Crystal; Space group; Functional; Formation enthalpy [eV per atom]
Cl4 H1 Tl3; No. 31; r2SCAN+rVV10; -1.0
C10H8Cl2CoN2; No. 2; r2SCAN+rVV10; -0.2
GdCd3; P63/mmc; DFT (r2SCAN); -0.3
Ag3 Sc6 Zn1; No. 11; DFT (r2SCAN); -0.2
Ni4IrPt5; P4/mmm; DFT (r2SCAN); -0.1
Au1 Cu1 Ga1 Mn1; No. 216; DFT (r2SCAN); -0.2
Mo2 Pd4 Pt3; No. 2; DFT (r2SCAN); -0.2
Au1 Na1 S2; No. 14; DFT (r2SCAN); -0.6
Al2 Sr6 Zn1; No. 71; DFT (r2SCAN); -0.1
Ca5 In6 Mg1; No. 71; DFT (r2SCAN); -0.5
La1 Pt4 Si12; No. 204; DFT (r2SCAN); -0.5
Pt7InB2; C222; DFT (r2SCAN); -0.4
Ca2 Cs3 Np1 S6; No. 12; r2SCAN+rVV10; -1.9
Co2 Se3 Ti1; No. 11; r2SCAN+rVV10; -0.7
Ag2 Ca1 Ga2; No. 139; DFT (r2SCAN); -0.3
Cu(HSO4)2 (copper(II) hydrogen sulfate); No. 14; r2SCAN+U; -1.3